Simulation summary

Compound & Space group & System & Method & Result & lab value \\
\hline
Li$_2$PNO$_6$ & R32 & Pt-for-Li substitution, 12.5% Pt doping & GGA-PBE & lattice constant a 4.984 Å; lattice constant c 15.85 Å; mean distance from the doped site to its 6 nearest neighbours 2.399 Å; change in volume per atom 3.130 % & - \\
NiFe$_2$B$_3$ & Cmcm & Mn-for-Fe substitution (site 1 of 2), 12.5% Mn doping & GGA-PBEsol & lattice constant a 2.862 Å; lattice constant b 22.03 Å; lattice constant c 2.957 Å; mean distance from the doped site to its 7 nearest neighbours 2.112 Å; change in volume per atom 0.377 % & - \\
AlGa$_5$As$_6$ & P3m1 & In-for-Ga substitution (site 3 of 5), 1/15 substitution & GGA-PBEsol & lattice constant a 4.024 Å; lattice constant c 19.90 Å; mean distance from the doped site to its 4 nearest neighbours 2.599 Å; change in volume per atom 1.122 % & - \\
CdZn3S2Se2 & Cm & under +2.4% of biaxial strain in the (11-20) plane (on the ordered crystal's own axes) & GGA-PBEsol & lattice constant a 7.026 Å; lattice constant b 3.888 Å; lattice constant c 13.52 Å & - \\
Zn$_3$CdSe$_4$ & Pmm2 & biaxial ε$_∥$ = +1.2% in (100) ∥ {110}_cubic & GGA-PBE & lattice constant a 4.076 Å; lattice constant b 8.386 Å; lattice constant c 5.931 Å & - \\
PbZnPd$_6$ & P4/mmm & Al-for-Pb substitution, 1/4 substitution & r2SCAN meta-GGA & lattice constant a 5.615 Å; lattice constant c 3.935 Å; mean distance from the doped site to its 12 nearest neighbours 2.745 Å; change in volume per atom -1.934 % & - \\
zinc fluoride (ZnF$_2$) & - & thin (001)-oriented layer, ~8 Å thick & GGA-PBEsol & lattice constant a 6.677 Å; lattice constant b 6.677 Å; mean distance to the nearest neighbour 1.942 Å; height between the outermost atoms 6.345 Å & - \\
cubic diamond (carbon) & - & - & GGA-PBEsol & lattice constant a 3.553 Å & a = 3.567 Å (diamond, natural diamond) \\